Simulation summary

## adsorbate-free cubic-phase TaN(100) with structural distortion, surface Ta atom (bonded to 5 N, and to C of the adsorbate; 0.6 Å below the adsorbate-free surface's top heavy atom; one of 2 alike) beside intact adsorbed acetylacetone (enol), adsorbed at an areal density of 0.65/nm²
PBEsol ΔSCF on r²SCAN+rVV10 geometries results
remark: its lab check passed, but had no case like this; the thin slab distorts; the surface is metastable, as it has a lower form; the slab is probably too thin, so it may be 0.4 eV off; its calibration, in a metal, may not carry over; at best metastable, as a reacted form is lower
core-level Ta 4f7/2 binding energy (from the Fermi level, calibrated to one measured line): 23.61 eV